Compound & System & Functional & Remark & Standard reduction potential vs SHE [V] \\
\hline
aqueous half-reaction [MoOF3(OH)(H2O)] + e⁻ ⇌ [MoOF3(OH)(H2O)]⁻ & - & ωB97M-V/SMD//B3LYP-D4 with 12 explicit outer waters & the method's mean absolute error on like measurements is 0.19 V; a species often fell apart among outer waters & 0.88 \\
half-cell reaction [SbF$_{2}$(OH)$_{4}$]⁻ + 2 H⁺ + 2 e⁻ ⇌ [SbF$_{2}$(OH)$_{2}$]⁻ + 2 H$_{2}$O (aqueous) & - & ωB97M-V/SMD//B3LYP-D4 with no outer waters & this method missed its lab check; the method's mean absolute error on like measurements is 0.49 V & 0.53 \\
the aqueous half-reaction [MoCl2(OH)3(H2O)]⁻ + H⁺ + e⁻ ⇌ [MoCl2(OH)2(H2O)2]⁻ & - & r²SCAN-D4/SMD//B3LYP-D4 with no outer waters & the same calculation in ωB97M-V/SMD missed its lab check; the method's mean absolute error on like measurements is 0.26 V & -0.69 \\
aqueous half-reaction [Co(C2H8N2)(H2O)4]³⁺ + e⁻ ⇌ [Co(C2H8N2)(H2O)4]²⁺ & ligand, in any protonation state: ethylenediamine & ωB97M-V/C-PCM//B3LYP-D4 with no outer waters and a literature proton hydration energy & the same calculation in ωB97M-V/SMD missed its lab check & 2.45 \\
the aqueous half-reaction [Cu(C6H5N3)(H2O)5]²⁺ + e⁻ ⇌ [Cu(C6H5N3)(H2O)2]⁺ + 3 H2O & ligand, in any protonation state: benzotriazole & r²SCAN-D4/SMD//B3LYP-D4 with 12 explicit outer waters & the method's mean absolute error on like measurements is 0.30 V & 0.33 \\
aqueous half-reaction [VO2Cl(H2O)3] + H⁺ + e⁻ ⇌ [VOCl(OH)(H2O)2] + H2O & - & ωB97M-V/C-PCM//B3LYP-D4 with no outer waters & the same calculation in ωB97M-V/SMD missed its lab check & 1.16 \\
coupled transfer of 2 e⁻ and 2 H⁺ to the [PtCl₃(OH)₂(H₂O)]⁻ anion in water to form [PtCl₃(H₂O)]⁻ plus 2 H₂O & - & LC-ωPBE-D3(BJ)/SMD//B3LYP-D4 with no outer waters & the same calculation in ωB97M-V/SMD missed its lab check; the method's mean absolute error on like measurements is 0.44 V; a species may have a lower form & 1.27 \\
aqueous half-reaction [Ir(NH3)5(H2O)]⁴⁺ + e⁻ ⇌ [Ir(NH3)5(H2O)]³⁺ & - & ωB97M-V/SMD//B3LYP-D4 with no outer waters and a literature proton hydration energy & this method missed its lab check; the method's mean absolute error on like measurements is 0.49 V & 3.11 \\
aqueous half-reaction [Ru(NH3)(H2O)5]⁴⁺ + e⁻ ⇌ [Ru(NH3)(H2O)5]³⁺ & - & PBE0-D3(BJ)/SMD//B3LYP-D4 with no outer waters and a literature proton hydration energy & the same calculation in ωB97M-V/SMD missed its lab check; the method's mean absolute error on like measurements is 0.38 V & 2.78 \\
aqueous half-reaction [VO2Cl(OH)]⁻ + H2O + e⁻ ⇌ [VOCl(OH)3]²⁻ & - & r²SCAN-D4/SMD//B3LYP-D4 with no outer waters and a literature proton hydration energy & the same calculation in ωB97M-V/SMD missed its lab check; the method's mean absolute error on like measurements is 0.26 V & -0.76 \\
aqueous half-reaction [RuF3(OH)2(H2O)]⁻ + e⁻ ⇌ [RuF3(OH)2(H2O)]²⁻ & - & LC-ωPBE-D3(BJ)/SMD//B3LYP-D4 with no outer waters and a literature proton hydration energy & the same calculation in ωB97M-V/SMD missed its lab check; the method's mean absolute error on like measurements is 0.44 V & -0.27 \\
aqueous half-reaction [Cu(NO2)(H2O)5]⁺ + e⁻ ⇌ [Cu(NO2)(H2O)3] + 2 H2O & ligand, in any protonation state: nitrite & PBE0-D3(BJ)/SMD//B3LYP-D4 with no outer waters and a literature proton hydration energy & the same calculation in ωB97M-V/SMD missed its lab check; the method's mean absolute error on like measurements is 0.38 V & 0.45 \\
half-cell reaction [SbF$_{3}$(OH)$_{3}$]⁻ + 2 H⁺ + 2 e⁻ ⇌ [SbF$_{3}$(OH)]⁻ + 2 H$_{2}$O (aqueous) & - & PBE0-D3(BJ)/SMD//B3LYP-D4 with no outer waters & the same calculation in ωB97M-V/SMD missed its lab check; the method's mean absolute error on like measurements is 0.38 V & 0.58 \\
aqueous half-reaction [Pd(OH)6]²⁻ + 2 H⁺ + 2 e⁻ ⇌ [Pd(OH)4]²⁻ + 2 H2O & - & ωB97M-V/SMD//B3LYP-D4 with no outer waters & this method missed its lab check; the method's mean absolute error on like measurements is 0.49 V & 1.42 \\
aqueous half-reaction [MoOF5]⁻ + H⁺ + e⁻ ⇌ [MoF5(OH)]⁻ & - & ωB97M-V/SMD//B3LYP-D4 with no outer waters & this method missed its lab check; the method's mean absolute error on like measurements is 0.49 V & 0.28 \\
aqueous half-reaction [Fe(OH)(H2O)5]²⁺ + H⁺ + e⁻ ⇌ [Fe(H2O)6]²⁺ & - & ωB97M-V/SMD//B3LYP-D4 with 12 explicit outer waters & the method's mean absolute error on like measurements is 0.19 V & 1.13 \\
aqueous half-reaction [Cu(NH2OH)2(H2O)4]²⁺ + e⁻ ⇌ [Cu(NH2OH)2(H2O)]⁺ + 3 H2O & ligand, in any protonation state: hydroxylamine & r²SCAN-D4/SMD//B3LYP-D4 with no outer waters and a literature proton hydration energy & the same calculation in ωB97M-V/SMD missed its lab check; the method's mean absolute error on like measurements is 0.26 V & 0.32 \\
aqueous half-reaction [Sn(C2O4)(OH)2(H2O)2] + 2 e⁻ ⇌ [Sn(C2O4)(OH)2]²⁻ + 2 H2O & ligand, in any protonation state: oxalate & PBE0-D3(BJ)/SMD//B3LYP-D4 with no outer waters and a literature proton hydration energy & the same calculation in ωB97M-V/SMD missed its lab check; the method's mean absolute error on like measurements is 0.38 V & -0.13 \\
aqueous [Co(C$_{2}$H$_{6}$O$_{7}$P$_{2}$)(H$_{2}$O)$_{4}$]⁺/[Co(C$_{2}$H$_{6}$O$_{7}$P$_{2}$)(H$_{2}$O)$_{4}$] redox couple & ligand, in any protonation state: 1-hydroxyethane-1,1-diphosphonate & ωB97M-V/C-PCM//B3LYP-D4 with no outer waters and a literature proton hydration energy & the same calculation in ωB97M-V/SMD missed its lab check & 2.23 \\
aqueous half-reaction [Sn(OH)3(H2O)3]⁺ + 2 H⁺ + 2 e⁻ ⇌ [Sn(OH)(H2O)3]⁺ + 2 H2O & - & ωB97M-V/SMD//B3LYP-D4 with no outer waters & this method missed its lab check; the method's mean absolute error on like measurements is 0.49 V & 0.38 \\
aqueous half-reaction [Au(OH)2(H2O)2]⁺ + 2 H⁺ + 2 e⁻ ⇌ [Au(H2O)2]⁺ + 2 H2O & - & LC-ωPBE-D3(BJ)/SMD//B3LYP-D4 with no outer waters & the same calculation in ωB97M-V/SMD missed its lab check; the method's mean absolute error on like measurements is 0.44 V & 1.45 \\
aqueous half-reaction [Ru(NH3)6]³⁺ + e⁻ ⇌ [Ru(NH3)6]²⁺ & - & r²SCAN-D4/SMD//B3LYP-D4 with no outer waters and a literature proton hydration energy & the same calculation in ωB97M-V/SMD missed its lab check; the method's mean absolute error on like measurements is 0.26 V & -0.09 \\
aqueous half-reaction [Ru(NH3)4(H2O)2]³⁺ + e⁻ ⇌ [Ru(NH3)4(H2O)2]²⁺ & - & PBE0-D3(BJ)/SMD//B3LYP-D4 with 12 explicit outer waters & the method's mean absolute error on like measurements is 0.19 V & 0.04 \\
aqueous [Ni(OH)$_{2}$(H$_{2}$O)$_{4}$]⁺/[Ni(OH)$_{2}$(H$_{2}$O)$_{4}$] redox couple & - & r²SCAN-D4/SMD//B3LYP-D4 with 12 explicit outer waters & the method's mean absolute error on like measurements is 0.30 V & 1.20 \\
the aqueous half-reaction [Fe(OH)4]⁻ + e⁻ ⇌ [Fe(OH)4]²⁻ & - & ωB97M-V/SMD//B3LYP-D4 with no outer waters and a literature proton hydration energy & this method missed its lab check; the method's mean absolute error on like measurements is 0.49 V & -0.85 \\
aqueous half-reaction [Fe(NH3)(H2O)5]³⁺ + e⁻ ⇌ [Fe(NH3)(H2O)5]²⁺ & - & ωB97M-V/C-PCM//B3LYP-D4 with no outer waters and a literature proton hydration energy & the same calculation in ωB97M-V/SMD missed its lab check & 2.33 \\
aqueous half-reaction [MoOF2(OH)(H2O)2] + e⁻ ⇌ [MoF2(OH)3(H2O)]⁻ & - & PBE0-D3(BJ)/SMD//B3LYP-D4 with 12 explicit outer waters & the method's mean absolute error on like measurements is 0.19 V & -0.52 \\
aqueous half-reaction [Cu(C3H4N2)2(H2O)4]²⁺ + e⁻ ⇌ [Cu(C3H4N2)2]⁺ + 4 H2O & ligand, in any protonation state: pyrazole & LC-ωPBE-D3(BJ)/SMD//B3LYP-D4 with no outer waters and a literature proton hydration energy & the same calculation in ωB97M-V/SMD missed its lab check; the method's mean absolute error on like measurements is 0.44 V & 1.02 \\
the aqueous half-reaction [Ni(OH)3(H2O)3] + e⁻ ⇌ [Ni(OH)3(H2O)3]⁻ & - & LC-ωPBE-D3(BJ)/SMD//B3LYP-D4 with no outer waters and a literature proton hydration energy & the same calculation in ωB97M-V/SMD missed its lab check; the method's mean absolute error on like measurements is 0.44 V & 0.69 \\
aqueous half-reaction [MoO2F2(OH)]⁻ + H⁺ + e⁻ ⇌ [MoOF2(OH)2]⁻ & - & ωB97M-V/C-PCM//B3LYP-D4 with no outer waters & the same calculation in ωB97M-V/SMD missed its lab check & 0.34 \\
the aqueous half-reaction [MoO2(H2O)4]²⁺ + H⁺ + e⁻ ⇌ [MoO(OH)(H2O)4]²⁺ & - & ωB97M-V/SMD//B3LYP-D4 with no outer waters & this method missed its lab check; the method's mean absolute error on like measurements is 0.49 V & 0.69 \\
aqueous half-reaction [IrCl2(H2O)4]²⁺ + e⁻ ⇌ [IrCl2(H2O)4]⁺ & - & r²SCAN-D4/SMD//B3LYP-D4 with 12 explicit outer waters & the method's mean absolute error on like measurements is 0.30 V & 1.04 \\